First-principles data

bare amorphous HfO2, reaction Mo(PhEt)2 → Mo(PhEt)* + PhEt (Mo(PhEt)2 = bis(ethylbenzene)molybdenum), 1.19 nm² cell | ωB97M-V//r²SCAN+rVV10 (remark: r2SCAN+rVV10 missed its lab check on barriers; a higher saddle may lie on the way; a lower path may exist; an unconfirmed saddle; one patch of a glass that a learned potential made) | transition-state energy (relative to the separated reactants) 0.27 eV
clean W(110), tetrakis(dimethylamido)hafnium adsorbed on a full inhibitor layer of butyltrihydroxysilane (bound by Si(nBu)(OH)3 → SiC4H11O3* + ½ H2; 5.4 per nm²), surface cell area 1.48 nm² | r²SCAN+rVV10 | shortest distance from the molecule's H to an inhibitor's H 2.19 Å | height of the precursor's Hf above the undisturbed layer's top heavy atom 3.0 Å | net Bader charge of the adsorbed molecule 0.01 e
a-SiO2 slab with 4.1 surface OH per nm², reaction [C4H12NSi]* + RuCpEt(CO)2 → [C4H12NSi]Ru(C5H5)Et(CO)* + CO (RuCpEt(CO)2 = dicarbonyl(cyclopentadienyl)(ethyl)ruthenium) at a full inhibitor layer of bis(dimethylamino)dimethylsilane (bound by SiMe2(NMe2)2 + H* → SiC4H12N* + C2H7N; 2.1 per nm²), 1.45 nm² surface unit cell, gas-phase pressure of 10 Pa | transition-state theory on rev-vdW-DF2//r²SCAN+rVV10 (remark: not checked against measurements; from a constrained structure, not a true saddle; one patch of a glass that a learned potential made; the slab has a lower form; with estimated vibrations) | log10 of the rate constant of the reaction from the adsorbed state in s⁻¹ (250 °C) -11.1
a-Si3N4 slab terminated by NH2 (4.3 nm⁻²) and NH (4.3 nm⁻²), reaction Ru(tmm)(CO)3 → Ru(tmm)(CO)2* + CO (Ru(tmm)(CO)3 = tricarbonyl(trimethylenemethane)ruthenium) at a full inhibitor layer of pinacolborane (bound by HBpin + H* → BC6H12O2* + H2; 1.7 per nm²), surface cell area 1.16 nm² | ωB97M-V//r²SCAN+rVV10 (remark: not checked against measurements; from a constrained structure, not a true saddle; its edge-sharing tetrahedra may be unusually reactive; one patch of a glass that a learned potential made; the constraint may raise the top; the slab has a lower form) | transition-state energy (relative to the separated reactants) 2.20 eV | activation barrier (from the adsorbed state) 2.84 eV | shift of the transition-state energy by the inhibitor (inhibited less uninhibited surface, each at its best site) 1.35 eV
clean TiN (100) facet, MoCl5 adsorbed on a full inhibitor layer of phenylphosphonic acid (bound by PhPO3H2 → PC6H6O3* + ½ H2; 4.5 per nm²), surface cell area 1.78 nm² | optB88-vdW//r²SCAN+rVV10 (remark: not checked against measurements; the adsorbed precursor is ionized, so this holds only at about one per cell) | molecular adsorption energy (negative if bound) -1.75 eV
clean Cu(110), reaction MoCl5 → MoCl5* (between the inhibitors) at a full inhibitor layer of aniline (bound by aniline → C6H6N* + ½ H2; 3.7 per nm²), surface cell area 1.08 nm² | r²SCAN+rVV10 (remark: not checked against measurements) | reaction energy (from the separated reactants to the adsorbed products) -1.83 eV
non-crystalline RuO2 skin on Ru(0001) carrying 3.8 OH groups per nm² (native oxide of ruthenium, modelled), reaction RuCpEt(CO)2 → C9H9O2Ru* + H* (by C-H scission; RuCpEt(CO)2 = dicarbonyl(cyclopentadienyl)(ethyl)ruthenium), surface cell area 1.57 nm² | r²SCAN+rVV10 (remark: one patch of a glass that a learned potential made) | H-O distance at the transition state (a bond that the reaction forms) 1.26 Å | C-H distance at the transition state (a bond that the reaction breaks) 1.31 Å | lower bound on the transition state's imaginary frequency 1223 cm-1 | zero-point correction to the transition-state energy (relative to the separated reactants) -0.15 eV
clean Ru(0001), reaction C3H7ClSi* → C3H7* + ClSi* at a full inhibitor layer of trichloro(propyl)silane (bound by Si(nPr)Cl3 → SiC3H7Cl* + 2 Cl*; 1.3 per nm²), surface cell area 1.57 nm² | transition-state theory on r²SCAN+rVV10 (remark: this method missed its lab check on layers' densities and losses; a higher saddle may lie on the way; an unconfirmed saddle; the product can fall back, so it assumes a further step that takes 1 s; the products may lie far above their lowest places; with estimated vibrations) | log10 of the net rate per site in s⁻¹, ignoring competing reactions (150 °C) -3.2 | log10 of the net rate per site in s⁻¹, ignoring competing reactions (250 °C) -2.6 | log10 of the net rate per site in s⁻¹, ignoring competing reactions (350 °C) -2.2 | log10 of the net rate per site in s⁻¹, ignoring competing reactions (450 °C) -1.9